PBEsol gives KNa₂PO₃S in Cm, monoclinic (remark: without LO-TO splitting) a highest Γ-point phonon frequency of 1028 cm-1. rev-vdW-DF2 gives AgFeI₄ in I4̄, tetragonal (remark: not the ground state; doubtful: it includes the strain energy of another functional's geometry) a heat of formation of -0.44 eV/atom.